DFT results

tetragonal AgI$_{4}$In [I-4, No. 82] was studied in r2SCAN+rVV10, where its ΔE for release of solid I equals 0.55 eV per I atom and its mass fraction released as I in the first step equals 17.4 %.